Crystal  Space group  System  Theory  Remark  Result  measured
Fe2Co5  C2/m  (31-1) facet  r2SCAN  -  specific surface energy 2.56 J m-2  -
Ho(TeO3)Cl  Pnma  -  r2SCAN+rVV10  -  K_0 51 GPa  -
Co4ZnSi3  R3  -  r2SCAN  -  largest atom-resolved magnetic moment 0.69 μ_B; saturation magnetic polarisation J_s 0.29 T; absolute DOS spin polarization at E_F 44 %; energy of the lowest non-ferromagnetic order relative to the ferromagnetic state 27 meV per magnetic atom  -
Fe2Ir3  I4/mmm  -  r2SCAN  -  calculated density 17.01 g/cc; energy relative to competing phases 50 meV/atom; cohesive energy 6.26 eV atom⁻¹; DOS(E_F) 0.78 per eV per atom  -
Hf3Co8Ga  R3m  -  r2SCAN  the magnetic order is undecided  largest atom-resolved magnetic moment 1.48 μ_B; saturation magnetic polarisation J_s 0.68 T; absolute DOS spin polarization at E_F 57 %; energy of the lowest non-ferromagnetic order relative to the ferromagnetic state 45 meV per magnetic atom  -
CaLaFeWO6  Pc  -  r2SCAN+U  -  computed band gap E_g 1.53 eV  -
Hg2Mo2O7  P-1  -  HSE06  -  computed direct band gap 3.03 eV  -
Ba3ZrNb2O9  P-3m1  -  r2SCAN  -  E_f -3.26 eV atom⁻¹  -
anti-ThCr2Si2-type Gd2BiO2  -  -  r2SCAN  -  E_f -2.87 eV atom⁻¹  -
Ba2Au17  R-3m  -  r2SCAN  -  K_0 112 GPa  -
perovskite NaSbO3  Pnma  -  r2SCAN  -  rigidity modulus 107 GPa; Young's modulus 259 GPa  -
Fe4Al3  I4/mmm  -  r2SCAN+DMFT at 600 K with a fixed double counting  -  magnetic-ion share of the DMFT DOS at the gap edge where that share is smaller (0 if gapless or if a wide band sets the gap) 0.00 %  -
potassium chlorite  Cmcm  -  AFQMC on cohesion (with the RPA's size correction)  -  auxiliary-field QMC cohesive energy E_coh 2.68 eV atom⁻¹; correlation fraction of the cohesive energy (E_coh^corr/E_coh) 69 %  -
Mn2O(BO3)  P21/c  -  r2SCAN+U  -  magnetic moment 0.00 μB per atom  -
CoAl2O4  Fd-3m  -  r2SCAN+U  -  volume per atom 9.5 A^3/atom  -
AgVO2(TeO3)  Pbcm  -  r2SCAN+U  -  volume per atom 14.0 A^3/atom  -
Li3P11  Cm  -  r2SCAN+rVV10  -  E_f -0.32 eV atom⁻¹  -
GeAs2Te4  R-3m  -  r2SCAN+rVV10  -  volume per atom 28.0 A^3/atom  -
K2NaCl3  P-3m1  -  r2SCAN+rVV10  -  calculated density 2.11 g/cc; energy relative to competing phases 16 meV/atom; cohesive energy 3.38 eV atom⁻¹  -
Nb2Mn3Ni  P63/mmc  (11-20) facet  r2SCAN  -  specific surface energy 2.18 J m-2  -
Sm3FeAlS7  P63  -  HSE06  4f levels left out  computed band gap E_g 2.50 eV  -
SrPd2In  Pnma  -  r2SCAN  -  volume per atom 22.9 A^3/atom  -
Ti2VO4  Fdd2  u: 7.0, double counting: following, kelvin: 600  r2SCAN+DMFT at 600 K with U = 7 eV  -  magnetic-ion share of the DMFT DOS at the gap edge where that share is smaller (0 if gapless or if a wide band sets the gap) 0.00 %  -
ε-Ag3Sn  -  -  r2SCAN  -  calculated density 9.76 g/cc; energy relative to competing phases 19 meV/atom; cohesive energy 2.95 eV atom⁻¹; DOS(E_F) 0.26 per eV per atom  density = 9.83 g/cm³ (aged filings)